* ordered PbSe0.5Te0.5 in P2/m, I at the Se position (site 2 of 2), site fraction 1/6: HSE06 calculated energy gap between occupied and unoccupied states 0.000 eV
* (110) CaMgAgGa surface in F-43m, film 12.2 angstroms in thickness: vdW-DF3-opt2 E_vac − EF 3.60 eV
* Eu2GeAs2 in Cmc21: MACE-MPA-0 (machine-learned potential) elastic Debye temperature θD 211.6 K
* Sr2CuO2Cl in R-3m, N at the O position, site fraction 1/8: r²SCAN+D4 calculated largest gap near EF 2.293 eV, calculated energy gap between occupied and unoccupied states 0.000 eV